{"formula": "SiO2(101) (α-cristobalite, single SiOH: 4.9 nm⁻²)", "case": "Si atom (in C6H15O3Si; bonded to 3 O, and to O of the surface) of the adsorbed product of the step O-H* + Si(OEt)4 → O-Si(OEt)3* + EtOH, coverage 0.61 per nm²", "xc": "HSE06 ΔSCF on r2SCAN+rVV10 geometries", "remark": "not checked against measurements; the product may have lower forms", "core-level Si 2p3/2 binding-energy shift (relative to Si bonded to 4 O in gaseous Si(OEt)4) [eV]": 0.77}